Computed values

intermetallic VCrIr3Ni3 (P-6m2); PBEsol; volume 12.3 Å3/atom
intermetallic LaRu2Zn3 (P6/mmm); r2SCAN+SOC; formation energy from the elements -0.19 eV/atom
Mg2Sc2Zr (I4/mmm); TM; volume 23.0 Å3/atom
intermetallic Au4Cu (I4/mmm); WC; calculated energy gap 0.00 eV
cesium palladium chloride CsPdCl3 (C2/m); HSE06; calculated energy gap 3.21 eV
BeNa2GeSe2S2 (C2); r2SCAN; mean separation ⟨d⟩ between selenium and its 2 closest neighbors 2.302 Å; mean separation ⟨d⟩ between sulfur and its 2 closest neighbors 2.173 Å
Pd9AlIn2 (Immm), +2.4% biaxial strain in the (001) plane; HSE06; near-Fermi-level density of states (DOS, window half-width ≈ 0.4 eV) 0.290 states/eV per atom; strain energy Es 8.041 meV atom⁻¹; ⟨σ∥⟩ (tension positive) 3.061 GPa
Al2Ga3N4As (R3m); SevenNet-l3i5 (machine-learned potential) (remark: doubtful: it relaxed to a cell whose proportions differ from the given one's by over 8%); Voigt–Reuss–Hill shear modulus 48.89 GPa; VRH-averaged elastic modulus E 128.9 GPa; second-order elastic constant C11 217.7 GPa; second-order elastic constant C12 79.31 GPa; second-order elastic constant C13 66.01 GPa; second-order elastic constant C33 208.6 GPa
Bi4P2S3 (P-3m1); LDA; second-order elastic constant C33 67.44 GPa; second-order elastic constant C44 45.49 GPa; νH 0.215
Hf2CN4 (P-3m1); SCAN+rVV10; calculated energy gap 2.80 eV
Pb5Se3Te2 (Immm); LDA (remark: doubtful: it includes the strain energy of another functional's geometry); formation energy from the elements -0.41 eV/atom
AlHBr (Immm), in the TlHBr lattice; r2SCAN (remark: without LO-TO splitting); highest-frequency Γ mode without LO–TO splitting 4414 cm-1
RbGeSbBr6 (P312), -1% strain applied along the [0001] axis; PBEsol; volume 37.3 Å3/atom
MgPb2Sn2Te5 (Imm2); r2SCAN; volume 32.3 Å3/atom
P2OS2 (Cmc21), on the lattice of As2OS2; r2SCAN+D3(BJ); lowest zone-center optical phonon frequency (negative if imaginary) 53.56 cm-1
MgPbSSe (P-4m2), in the CdMgSSe lattice; HSE06; calculated min. direct gap 0.709 eV